Calculated properties

Formula & Symmetry & Case & Method & Remark & Result \\
\hline
hafnon (HfSiO$_4$) & - & substitutional Mn impurity at the Hf site ($\mathrm{Mn_{Hf}}$), total magnetic moment 3 μB for q = 0 and 4 μB for q = -1 & HSE06 + one-dimensional multiphonon theory & from an extrapolated curve; other routes probably dominate; such values missed their lab check badly, and real capture can be far faster & direct nonradiative multiphonon hole capture cross section at T = 300 K, initial charge state -1 5.9e-19 cm²; direct nonradiative multiphonon hole capture cross section at T = 150 K, initial charge state -1 1.2e-18 cm²; direct nonradiative multiphonon hole capture cross section at T = 450 K, initial charge state -1 3.6e-19 cm²; direct multiphonon rate coefficient for hole capture at T = 300 K into the defect with initial charge q = -1 3.6e-12 cm³/s; thermal activation energy of σ$_p$ near 300 K, hole capture by the defect in charge state -1 -0.03 eV \\
gaseous PbS & - & name: lead monosulfide & binary-encounter-Bethe (BEB) theory on G0W0 levels//ωB97X-D3(BJ) & not checked against measurements; too low, as an outer core shell is left out & total electron ionization cross section at 10 eV 0.597 Å²; total electron ionization cross section at 12 eV 2.05 Å²; total electron ionization cross section at 15 eV 3.85 Å²; total electron ionization cross section at 20 eV 6.14 Å²; total electron ionization cross section at 30 eV 8.57 Å²; total electron ionization cross section at 50 eV 9.52 Å² \\
ligand exchange between [Hf(OH)$_6$]²⁻ and C$_6$H$_6$O in water (yielding [Hf(C$_6$H$_5$O)(OH)$_5$]²⁻ + H$_2$O) & - & ligand, in any protonation state: phenolate & ωB97M-V/C-PCM//B3LYP-D4 with no outer waters & not checked against measurements, and ωB97M-V/SMD's mean absolute error on binding constants is 9.3 log units & log K at 25 °C 3.6 \\
a-In-Zn-O (cation ratio In:Zn = 1:1) & - & O atom (neighbours In at 2.07 Å (which has 4 O), In at 2.08 Å (5 O), In at 2.14 Å (6 O), In at 2.43 Å (6 O); 2.52 Å from the defect) at an O vacancy holding two H (charge 0; as two H on metals; the missing O was bonded to 2 In and 2 Zn; nearest metals Zn at 2.0 Å, In at 2.1 Å, Zn at 2.5 Å, In at 2.7 Å and In at 3.4 Å) & r²SCAN & such values missed their lab check; a learned potential made the glass; the structure isn't a minimum in HSE06; the sign means little, as η is near 1 & ¹⁷O quadrupole coupling constant (C_Q) -1.90 MHz; electric-field-gradient (EFG) asymmetry η 0.93 \\
clean Cu(111) & - & intact adsorbed HI, 1.14 nm⁻² coverage & r2SCAN on r2SCAN+rVV10 geometries & at best metastable, as a reacted form is lower & surface work function in the presence of the adsorbate 4.20 eV \\
bare Ir(111) & - & Ta atom (bonded to 5 F, and to Ir of the surface) of intact adsorbed TaF5, coverage 0.98 per nm² & RPBE ΔSCF on r2SCAN+rVV10 geometries & its lab check passed, but had no case like this; its calibration, in a metal, may not carry over; less sure for a transition metal in a compound & Ta 4f7/2 binding energy (referenced to the Fermi level, calibrated to one measured line) 25.78 eV \\
the gas-phase protolysis BCl3 + CH3CH2OH → BCl2OCH2CH3 + HCl & - & - & transition-state theory with Eckart tunneling on r2SCAN-D4//ωB97X-D3(BJ) & the same calculation in ωB97M-V missed its lab check on rates & log10(k$_∞$/cm³ molecule⁻¹ s⁻¹) at 100 °C -15.2; log10(k$_∞$/cm³ molecule⁻¹ s⁻¹) at 200 °C -15.0; log10(k$_∞$/cm³ molecule⁻¹ s⁻¹) at 300 °C -14.9; log10(k$_∞$/cm³ molecule⁻¹ s⁻¹) at 400 °C -14.8 \\
CHNH* → HCN* + H* on Al/Cu-terminated η2-CuAl(001) (axes b < c < a) & - & - & harmonic transition-state theory on rev-vdW-DF2 & this method missed its lab check on barriers & 200 °C forward rate constant, log10(k/s⁻¹) -2.8; 300 °C forward rate constant, log10(k/s⁻¹) 0.0; 400 °C forward rate constant, log10(k/s⁻¹) 2.0; log10 k$_b$ (s⁻¹ per site, unit coverages) at 300 °C 4.3 \\
the reaction CH3OH* → CH3* + OH* on Mo(110) precovered with 6.2 I per nm² & - & 1.12 nm² cell & harmonic transition-state theory on optB88-vdW//rev-vdW-DF2 & the same calculation in rev-vdW-DF2 missed its lab check on clean surfaces' barriers; only an estimate, as no saddle converged & 200 °C forward rate constant, log10(k/s⁻¹) 3.7; 300 °C forward rate constant, log10(k/s⁻¹) 5.5; 400 °C forward rate constant, log10(k/s⁻¹) 6.8; log10 k$_b$ (s⁻¹ per site, unit coverages) at 300 °C -5.4; base-10 logarithm of the reaction probability per incident gas molecule at 300 °C, if not blocked by the layer -6.5 \\
wurtzite ZnO & P63mc & Al on Zn's site next to N on O's site, in its lowest form at each charge & HSE06 & the pair may not be bound; not checked against measurements & ΔE^f (q = +1, E$_F$ = E$_v$, hydrostatic, ΔV/V$_0$ = -1.5%) -12 meV; ΔE^f (q = +1, E$_F$ = E$_v$, hydrostatic, ΔV/V$_0$ = +1.5%) 8 meV; strain-induced shift in formation energy under -2% in-plane biaxial strain on (001), q = +1, E$_F$ = E$_{VBM}$ 99 meV; strain-induced shift in formation energy under +2% in-plane biaxial strain on (001), q = +1, E$_F$ = E$_{VBM}$ -87 meV; ΔE$_{form}$ (-1% strain, uniaxial stress ∥ [100], q = +1, E$_F$ at VBM, most stable orientation) 31 meV; ΔE$_{form}$ (+1% strain, uniaxial stress ∥ [100], q = +1, E$_F$ at VBM, most stable orientation) 4 meV \\
quartz-type GeO$_2$ & - & H interstitial defect ($\mathrm{H_{i}}$), charge +1, C1 symmetry, local vibrational mode: the 2nd highest of 3, a bend or wag of H across its bond to O & r²SCAN & - & harmonic wavenumber shift Δν for ¹⁸O-for-¹⁶O substitution at one oxygen atom 0.99 Å from the defect's hydrogen -5.4 cm^-1 \\
4H-SiC & - & Al-F pair ($\mathrm{Al_{Si}}$–$\mathrm{F_{i}}$), h configuration on the Si sublattice, M(q = 0) = 0 μ_B, M(q = -1) = 1 μ_B, with the q = 0 state metastable & HISS & one charge is never the lowest (negative U); such values missed their lab check & Franck–Condon relaxation energy in charge state 0 after a vertical transition from charge state -1 2.25 eV \\
W(cyclo-CCHCHCHCHCH)(C$_6$H$_6$)* → W(C$_6$H$_6$)* + cyclo-CCHCHCHCHCH* on W(110) & - & - & rev-vdW-DF2 & this method missed its lab check; an adsorbate's ring lies on the surface, and has nearly left its metal & E$_{TS}$ − E$_{IS}$, with the adsorbed reactant as initial state 0.99 eV \\
amorphous InGaZnO_x (In/Ga/Zn molar ratio 3/1/1) & - & O atom (bonded to 2 In, 1 Ga and 1 Zn; 2.84 Å from the defect) at interstitial H (charge -1; as H on metal; nearest metals Zn at 1.6 Å, In at 2.0 Å, In at 2.7 Å, Ga at 3.1 Å and In at 3.4 Å) & r²SCAN & not checked against measurements; a learned potential made the glass; usually not the lowest form at this charge; without the cell's charged background, about 0.2 eV higher per unit of positive charge; with the core hole its sign may differ & initial-state chemical shift of the O 1s binding energy from its mean in the defect-free film 0.04 eV; initial-state O 1s core-level shift (CLS) from the same atom's binding energy in the pristine structure 0.10 eV \\
amorphous In-Ga-Zn oxide (In:Ga:Zn = 5:1:6) & - & Zn atom (with a share of the trapped electrons; neighbours O at 1.94, 1.95 and 2.03 Å; nearest metal In at 2.50 Å; 3.86 Å from the defect) at an O vacancy holding one H (charge -1; as H on metal; the missing O was bonded to 3 In and 1 Zn; nearest metals Zn at 1.7 Å, In at 1.9 Å, In at 2.7 Å, Zn at 3.1 Å and In at 3.2 Å) & r²SCAN & such values missed their lab check; a learned potential made the glass; metals trap two of the electrons, and in HSE06 such forms are almost never as stable as charge +1 & ⁶⁷Zn quadrupole coupling C_Q (eQV_zz/h) 10.0 MHz; electric-field-gradient (EFG) asymmetry η 0.89 \\
cassiterite (SnO$_2$) & - & N-Zn pair ($\mathrm{N_{O}}$–$\mathrm{Zn_{Sn}}$), charge +3, C1 symmetry, local vibrational mode: the 2nd highest of 3, an asymmetric O-N-O stretch & r²SCAN & its lab check passed, but had no case like this & change in harmonic vibrational frequency on ¹⁵N labelling of the ¹⁴N atom of the defect -25.5 cm^-1; harmonic wavenumber shift Δν for ¹⁸O-for-¹⁶O substitution at one oxygen atom 1.27 Å from the defect's nitrogen -15.1 cm^-1 \\
gas-phase formation of Ga(CH$_3$O)$_3$ and HF from Ga(CH$_3$O)$_2$F and CH$_3$OH by protonolysis & - & - & ωB97X-D3(BJ) & - & reacting Ga-F bond length in reactant 1 1.76 Å; MBO of the reacting Ga–F bond in reactant 1 0.95; Hirshfeld charge q_Ga in reactant 1 0.73 e; bond distance d(H–O) (reactant 2, reacting bond) 0.96 Å; Mayer bond order in reactant 2 of the H–O bond involved in the reaction 0.98 \\
gas-phase protolysis Ru(CH3)Cp(CO)2 + CH3OH → Ru(CH3O)(CH3)(CO)2 + CpH & - & - & ωB97M-V//ωB97X-D3(BJ) & - & κ$_{Eck}$ at 100 °C for the highest-lying TS 1; κ$_{Eck}$ at 200 °C for the highest-lying TS 1; κ$_{Eck}$ at 300 °C for the highest-lying TS 1; κ$_{Eck}$ at 400 °C for the highest-lying TS 1 \\
intermediate species in Ti–O bond rupture via HF attack on Ti(OH)$_2$F-OTi(OH)$_3$ (a molecular model of TiO$_2$) in aqueous medium & - & 3 further explicit waters, etchant at 1 mol/L, a path on which the metal first binds the new group; at this point: with the bond whole and a new group other than water on the metal & ωB97M-V/SMD//B3LYP-D4 & - & Ti–O(leaving group) Wiberg bond index 1.25; IAO charge on the central Ti atom 1.52 e; net atomic charge of the leaving O from IAO population analysis -0.71 e \\
missing O atom near the interface of a HfO$_2$ film on GaAs(110) & - & site 0.0 Å inside GaAs from interface 1, where the upper (110) face of GaAs meets HfO$_2$, with 1 Ga and 1 Hf nearest neighbours & HSE06 & one site in one model; a metastable level; this method missed its lab check & vertical CTL from q = +2 to q = +1 with respect to the GaAs VBM 0.79 eV; lattice relaxation energy following the vertical +2 → +1 transition 0.75 eV; mass-weighted displacement ΔQ between charge states +2 and +1 7.4 amu^½ Å \\
MoF$_6$ adsorbed on the Si-terminated Mo$_3$Si(110) surface pre-covered by 17.7 Mo nm⁻² & - & surface cell area 1.35 nm² & r2SCAN+rVV10//rev-vdW-DF2 & the same calculation in rev-vdW-DF2 missed its lab check on clean surfaces; it may split as it lands; it binds differently on the clean surface & ΔΔE_ads vs. clean surface (positive = weaker binding) -3.90 eV \\
underdense amorphous InGaZnO$_4$ of density 5.24 g/cm³ & - & O atom (bonded to 1 In and 2 Ga; 3.08 Å from the defect) at an O vacancy with one H 2.6 Å away (charge -1; as H on metal; the missing O was bonded to 2 In and 2 Zn; the metals nearest to the vacant site are In at 1.6 Å, In at 2.0 Å, Zn at 2.2 Å, Zn at 2.3 Å and Ga at 3.4 Å) & r²SCAN & not checked against measurements; a learned potential made the glass; metals trap two of the electrons, and in HSE06 such forms are almost never as stable as charge +1; without the cell's charged background, about 0.2 eV higher per unit of positive charge; with the core hole its sign may differ & initial-state chemical shift of the O 1s binding energy from its mean in the defect-free film -0.15 eV; initial-state O 1s core-level shift (CLS) from the same atom's binding energy in the pristine structure -0.17 eV \\
shorted capacitor of wurtzite Al0.67Sc0.33N (0001) on Mo(110) and under Ti-ended TiN(111) & - & 8 cation planes thick, ordered alloy with zigzag chains of the rarer cation, bcc Mo and rock-salt TiN strained to fit the film, abrupt single-domain model, at the top electrode & LDA on r2SCAN+rVV10 geometries & the same calculation in r2SCAN+rVV10 missed its lab check; the top electrode is strained by up to 5.6%; includes any change in the interface's bonding & electron barrier change ΔΦ$_n$ upon polarization switching (away from the electrode minus toward it) -0.96 eV \\
Al(N(CH3)2)2(MeCp) adsorbed on Al-terminated D023-ZrAl3(110) & - & - & detailed balance with unit sticking on rev-vdW-DF2 & this method missed its lab check on binding energies & log10 of the desorption rate constant in s⁻¹ at 200 °C -10.8; log10 of the desorption rate constant in s⁻¹ at 300 °C -5.2; log10 of the desorption rate constant in s⁻¹ at 400 °C -1.3 \\